When a sodium atom occupying an indium lattice site (Na(In)) (7-fold site) in In7Pd3 [Im-3m] (1-in-28 replacement) is calculated with r2SCAN meta-GGA, the energy of substitution is 0.64 eV.
When a fluorine atom occupying a nitrogen lattice site (F(N)) (site 2 of 2) in Al4Zr8CN3 [P-3m1] (1-in-9 replacement) is calculated with HSEsol, the DOS near EF (about ±0.4 eV) is 0.323 states/eV per atom.
When Zn2STe [Cm] is calculated with DFT-LDA, the computed HOMO-LUMO gap is 0.103 eV.
When GaCoSc2 [Fm-3m] is calculated with DFT (PBEsol) (remark: not the ground state; without LO-TO splitting), the highest phonon wavenumber at q = 0 (without LO–TO splitting) is 254 cm-1.
We ran DFT (PBEsol) on a (010)-oriented NiMnIn2O6 surface [P21/c] (film 5.3 angstroms in thickness) and found that its VBM depth below vacuum is 5.34 eV.
When Nb3Te [Pm-3n] is calculated with r²SCAN-L, the DOS near EF (about ±0.4 eV) is 0.531 states/eV per atom.
We ran WC on the neutral zirconium vacancy (V(Zr)) (17-fold site) in Pb3Zr5O [P63/mcm] (36-atom host supercell, chemical potentials taken from the elemental phases) (remark: doubtful: it includes the strain energy of another functional's geometry) and found that its E_form is 1.52 eV.
We ran rev-vdW-DF2 on a sheet of CaTlSCl [R3m] (1 layer) and found that its formation energy per atom is -1.65 eV per atom.
We ran DFT (PBEsol) on Al2Ga2Rh3RuTa4 [Imm2] (remark: doubtful: it relaxed to a cell whose proportions differ from the given one's by over 8%) and found that its mean atomic volume is 14.9 Å³/atom.
When a thin film exposing the (110) face of Zn2Ag6Au (roughly 11 angstroms thick, using the ordered phase's crystallographic axes, outermost silver atoms replaced by copper) is calculated with DFT (PBEsol), the DOS near EF (about ±0.2 eV) is 0.267 states/eV per atom.
We ran DFT (PBEsol) on Co4Ir2V3Ta [Amm2] and found that its DOS near EF (about ±0.4 eV) is 0.954 states/eV per atom and its mixing enthalpy with respect to P4/mbm Ta2IrCo2 and P4/mbm V2IrCo2 is 21.95 meV atom⁻¹.
When monoclinic gallium telluride [C2/m] is calculated with r²SCAN+D3(BJ), the average layer-to-layer distance is 7.564 Å.